KBaTa2O6 (space group Fm-3m), neutral K interstitial, 30-atom cell, from the pure elements by DFT (PBEsol) -> defect formation energy 5.65 eV